Simulation summary

Q: What does r²SCAN with HSE06 band edges give for Mg<sub>i</sub> in CaMg<sub>2</sub>As<sub>2</sub> (space group P-3m1) (Δμ at the growth limit of lowest defect ΔH<sub>f</sub>) (remark: further charges may be stable)?
A: The formation energy with Fermi level in mid gap is 1.39 eV.

Task: estimate the r²SCAN with HSE06 band edges result for a substitutional vanadium impurity at the gallium site in CuAu-ordered Ga<sub>0.5</sub>Al<sub>0.5</sub>N (Δμ at the growth limit of lowest defect ΔH<sub>f</sub>).
Answer: formation energy with Fermi level in mid gap 1.33 eV

Task: estimate the r²SCAN with HSE06 band edges result for Sb<sub>Te</sub> in MoTeO<sub>6</sub> (space group R-3) (chemical potentials set by the host's decomposition products).
Answer: formation energy with Fermi level in mid gap 1.06 eV

Q: What does r²SCAN with HSE06 band edges give for O<sub>i</sub> in ordered Mg<sub>0.5</sub>Zn<sub>0.5</sub>O (space group Pmc2<sub>1</sub>) (Δμ at the growth limit of lowest defect ΔH<sub>f</sub>) (remark: further charges may be stable)?
A: The formation energy with Fermi level in mid gap is 2.47 eV.

Task: estimate the r²SCAN+rVV10 with HSE06 band edges result for Fe<sub>Al</sub> in Sr<sub>3</sub>AlP<sub>3</sub> (space group Cmce) (Δμ at the growth limit of lowest defect ΔH<sub>f</sub>).
Answer: formation energy with Fermi level in mid gap 0.38 eV

Q: What does r²SCAN with HSE06 band edges give for Fe<sub>Cu</sub> in KBi<sub>2</sub>CuS<sub>4</sub> (space group Cmc2<sub>1</sub>) (Δμ at the growth limit of lowest defect ΔH<sub>f</sub>) (remark: further charges may be stable)?
A: The formation energy with Fermi level in mid gap is 0.61 eV.

Task: estimate the r²SCAN with HSE06 band edges result for Sb on Se's site in RhPSe (space group P213) (in the growth that favours it most).
Answer: formation energy with Fermi level in mid gap 0.90 eV

Task: estimate the r²SCAN with HSE06 band edges result for V<sub>Sn</sub> in ZnIn<sub>2</sub>SnP<sub>4</sub> (space group I-42m) (Δμ at the growth limit of lowest defect ΔH<sub>f</sub>).
Answer: formation energy with Fermi level in mid gap 2.29 eV